First-principles data

| Crystal | System | Functional | Remark | Minimum segregation energy over all sites, relative to a substitutional site in bulk IrAl (negative if bound) [eV] |
|---|---|---|---|---|
| Mn substituting for Al at the Σ3 (112)[1-10] symmetric tilt grain boundary in CsCl-type IrAl | one solute atom per 0.88 nm² | PBEsol | not checked against measurements | -0.07 |